DFT results

Li2MgTiO4 (space group C2) by r2SCAN → ion-clamped dielectric constant (r²SCAN) 4.31
Rb3Ta2AsS11 (space group Cc) by r2SCAN → ion-clamped dielectric constant (r²SCAN) 4.90
Sr2ZnTeO6 (space group C2/m) by r2SCAN → ion-clamped dielectric constant (r²SCAN) 3.92
RaI2 (space group Fm-3m) by r2SCAN → ion-clamped dielectric constant (r²SCAN) 3.46
brannerite-type MgV2O6 (space group C2/m) by r2SCAN → ion-clamped dielectric constant (r²SCAN) 4.92
RaZrO3 (space group Pm-3m) by r2SCAN → ion-clamped dielectric constant (r²SCAN) 4.56
MgZrN2 (space group I41/amd) by r2SCAN → ion-clamped dielectric constant (r²SCAN) 8.04
RbTaO3 (space group R3m) by r2SCAN → ion-clamped dielectric constant (r²SCAN) 4.79
NaZn4AsTe3 (space group P63mc) by r2SCAN → ion-clamped dielectric constant (r²SCAN) 8.36
CaBe2P2 (space group P-3m1) by r2SCAN → ion-clamped dielectric constant (r²SCAN) 8.60
Cd2SiO4 (space group I-42m) by r2SCAN → ion-clamped dielectric constant (r²SCAN) 3.12
Cs2Nb3TcO12 (space group R3m) by r2SCAN → ion-clamped dielectric constant (r²SCAN) 5.00